## hydroxylated α-cristobalite SiO₂(101) (single silanols, 4.9 OH/nm²), band of the umbrella of CH3 bonded to C (6 modes per cell) at the reacting site after the step O-H* + Hf(OiPr)4 → O-Hf(OiPr)3* + iPrOH, cell covering 1.6 square nanometres
rev-vdW-DF2 results
remark: not checked against measurements; the product may have lower forms
per-cell infrared absorption intensity for light polarized normal to the surface: 19 km/mol